{"compound": "MoRuTi2", "space_group": "No. 225", "method": "r2SCAN meta-GGA", "formation energy per atom [eV per atom]": -0.4}
{"compound": "SrCuTeF", "space_group": "P4/nmm", "method": "HSE06 hybrid DFT", "calculated minimum direct band gap [eV]": 2.52}
{"compound": "CdClCuO", "space_group": "No. 160", "method": "r2SCAN meta-GGA", "cell volume per atom [Å³ per atom]": 19}
{"compound": "Cs2LaO6Re", "space_group": "No. 225", "method": "r2SCAN meta-GGA", "net magnetization [μB per atom]": 0.0}
{"compound": "AgSe2Y", "space_group": "No. 141", "method": "an optimally tuned hybrid with spin-orbit coupling", "calculated band gap Eg [eV]": 1.7}
{"compound": "CsFeMnSe3", "space_group": "No. 12", "method": "r²SCAN+rVV10", "net magnetization [μB per atom]": 0.0}
{"compound": "Mn3O4", "space_group": "I41/amd", "method": "r²SCANh", "energy gap at the r²SCANh level [eV]": 2.18, "Eg,dir − Eg (r2SCANh) [eV]": 0.02}
{"compound": "CoO4Sr2", "space_group": "No. 12", "method": "r²SCAN+U", "net magnetization [μB per atom]": 0.0}
{"compound": "As2Cu3K3", "space_group": "No. 166", "method": "DD-r²SCANH with spin-orbit coupling", "Eg^dir − Eg (DD-r2SCANH) [eV]": 0.00}
{"compound": "S4Se2Zr3", "space_group": "No. 156", "method": "r²SCAN+rVV10", "D_calc [g/cm^3]": 4.35, "E_compound − E_competing phases [meV per atom]": 1, "E_coh [eV per atom]": 5.68}
{"compound": "MgAl2O4 spinel", "space_group": "Fd-3m", "method": "HSE06 hybrid DFT", "calculated band gap Eg [eV]": 7.2}
{"compound": "CuS6Zr3", "space_group": "No. 148", "system": "compare: mixture", "method": "LDA against the same mixture", "LDA energy relative to the mixture of competing phases [meV per atom]": 24}